| Crystal | Space group | Case | Functional | Valence band maximum below the vacuum level [eV] |
|---|---|---|---|---|
| La7GdO12 | I212121, no. 24 | (111) face, terminated by O over 2 O, from the bulk band edges | r2SCAN meta-GGA | 5.31 |
| Mg2SnSiAs4 | I-4, no. 82 | (001) face, terminated by a half layer of As over MgSi, from the bulk band edges | HSE06 hybrid DFT | 5.80 |
| Ag2GaAlSe4 | I-4, no. 82 | (101) face, terminated by Ag over Se, Ag, Se and Al, from the bulk band edges | HSE06 hybrid DFT | 6.00 |
| dolomite-type SrSn(BO3)2 | R-3 | (10-14) surface, ending in O over O and B, from the bulk band edges | r2SCAN meta-GGA | 7.02 |